First-principles data

Task: estimate the r2SCAN+U result for orthorhombic FeCmO3 (space group Pnma, no. 62).
Answer: ΔE to next VB (same spin) 0.00 eV

Q: What does r2SCAN+U give for monoclinic Ca3Co2O7 (calcium cobalt oxide) (space group Cc, no. 9)?
A: The ΔE to next VB (same spin) is 0.04 eV.

Q: What does r2SCAN+rVV10 give for trigonal HgInUCl6 (mercury indium uranium chloride) (space group P-31c, no. 163)?
A: The ΔE to next VB (same spin) is 0.00 eV.

Task: estimate the r2SCAN+rVV10 result for C20H20MnN6O10 (space group P-1).
Answer: ΔE to next VB (same spin) 0.52 eV and energy offset to the valence-band maximum of the other spin channel 1.40 eV

Q: What does DFT (r2SCAN) give for monoclinic RhOF (space group P2_1, no. 4)?
A: The ΔE to next VB (same spin) is 0.13 eV.

Q: What does DFT (r2SCAN) give for orthorhombic Pr2PuN4 (praseodymium plutonium nitride) (space group Pbam, no. 55)?
A: The ΔE to next VB (same spin) is 0.00 eV.

Task: estimate the r2SCAN+rVV10 result for Rb3FeS3 (space group P21/c).
Answer: ΔE to next VB (same spin) 0.00 eV

Task: estimate the DFT (r2SCAN) result for monoclinic CaNpO2Br (space group P2_1/m, no. 11).
Answer: ΔE to next VB (same spin) 0.07 eV

Task: estimate the r2SCAN+U result for tetragonal BaYFe2O5 (barium yttrium iron oxide) (space group P4/mmm, no. 123).
Answer: ΔE to next VB (same spin) 1.48 eV

Q: What does DFT (r2SCAN) give for orthorhombic Sr6Pt(CN2)2N3 (space group P2_12_12, no. 18)?
A: The ΔE to next VB (same spin) is 0.00 eV.

Q: What does DFT (r2SCAN) give for tetragonal SrEuAg2Te2F2 (space group P4mm, no. 99)?
A: The ΔE to next VB (same spin) is 0.00 eV and the energy offset to the valence-band maximum of the other spin channel is 1.31 eV.

Q: What does r2SCAN+U+rVV10 give for monoclinic C6H10BaNiO11 (space group Cc, no. 9)?
A: The ΔE to next VB (same spin) is 0.00 eV and the energy offset to the valence-band maximum of the other spin channel is 0.48 eV.